Q: What does r²SCAN give for a Mg dopant on a Ta site in TiTaN2 (I41/amd) (ordered alloy) (remark: not checked against measurements)?
A: The solution energy (against bulk Mg and bulk Ta) is -0.98 eV.

Q: What does HSE06 on r2SCAN geometries give for an extra Mo atom in amorphous As2Se3 (charge 0, mean over cells' lowest sites) (remark: not checked against measurements; a learned potential made the glass; the guest binds to a flaw of the glass in some cells; the glass settled further in some cells)?
A: The solution energy (against a free Mo atom) is -5.37 eV.

Task: estimate the RPBE on r2SCAN geometries result for an In dopant on a N site in V2N (P-31m) (most stable of the symmetry-inequivalent sites, chemical-potential limits from the pure elements or the onset of spontaneous vacancies, other compounds neglected) (remark: not checked against measurements).
Answer: solution energy (V-rich, In from bulk In) 6.28 eV and solution energy (N-rich, In from bulk In) 8.83 eV

Task: estimate the PBEsol on rescaled r2SCAN geometries result for F bound to the Nb vacancy in Nb2N (P-31m) (F adjacent to 3 Nb and 3 N, including the cost of creating the Nb vacancy, relative to gas-phase F2 and pure niobium) (remark: not checked against measurements).
Answer: solution energy (without zero-point energy) 0.26 eV and solution energy (with zero-point energy from r2SCAN) 0.29 eV